DFT results

formula & space group & system & experiment & theory & remark & result \\
\hline
Mo8 Nb1 W2 & No. 12 & ε_biax = -0.8% in the (010) plane & - & HSE03 & - & volume per atom 15.5 Å3/atom \\
B4BiAsSb2 & Amm2 & +1.6% biaxial strain in the (001) plane & - & r2SCAN meta-GGA & - & volume per atom 18.0 Å3/atom \\
As1 Cu3 S3 Se1 & No. 8 & ε_biax = -0.75% in the (010) plane & - & MS-PBEl & - & density of electronic states g(E) within roughly 0.2 eV on either side of the Fermi level 0.103 states/eV per atom \\
C1 Mo1 & No. 216 & - & C1 Mo1 (phase not stated): formation enthalpy -8.368 kJ/mol (298 K) & GGA-PBEsol & - & ΔHf 0.46 eV atom⁻¹ \\
C4H10N2O4 & No. 56 & - & - & rVV10 & doubtful & hole effective mass (harmonic mean over directions) 5.630 m0 \\
Co1 In1 Ta1 Ti1 & No. 99 & - & - & PET-OMat-S (machine-learned potential) & - & volume per atom 16.6 Å3/atom \\
rock-salt TaC & Fm-3m & -0.8% uniaxial strain along [110] & - & MGGAC & - & density of electronic states g(E) within roughly 0.2 eV on either side of the Fermi level 0.291 states/eV per atom; average electron speed at the Fermi level 10.29 10⁵ m/s \\
Pb6 S1 Se6 Sn2 Te1 & No. 44 & - & - & PET-OMat-S (machine-learned potential) & - & ΔHf -0.50 eV atom⁻¹ \\
In1 Mg2 O6 Sb1 & No. 146 & - & - & r2SCAN meta-GGA & - & me* 0.33 m0 \\
MgHg8 & I4/mmm & - & - & GGA-PBEsol & - & density of electronic states g(E) within roughly 0.2 eV on either side of the Fermi level 0.329 states/eV per atom \\
Mg1 Pb1 S1 Se1 & No. 166 & - & - & GGA-PBEsol & - & ΔHf -0.91 eV atom⁻¹ \\
MgAl2P2 & P63/mmc & - & - & GGA-PBEsol & - & ΔHf -0.45 eV atom⁻¹ \\
AgGaSe2 & P-4m2 & - & AgGaSe2 (chalcopyrite, I-42d): bulk modulus 65 GPa & optB86b-vdW & - & compression modulus 56 GPa \\
Hf3PtSe8 & P-3m1 & - & - & M06-SX & - & calculated smallest valence-to-conduction band gap at the same k-point 1.937 eV \\
WMn2 & Fd-3m & - & - & GGA-PBEsol & - & volume per atom 12.0 Å3/atom \\
W2MoReSe8 & Imm2 & +3% biaxial strain in the (010) plane, other dimensions held & - & GFN1-xTB (tight binding) & doubtful: it relaxed to a cell whose proportions differ from the given one's by over 8% & density of electronic states g(E) within roughly 0.4 eV on either side of the Fermi level 0.248 states/eV per atom; elastic strain energy 15.28 meV atom⁻¹; average in-plane normal stress (+ tensile, − compressive) 4.272 GPa \\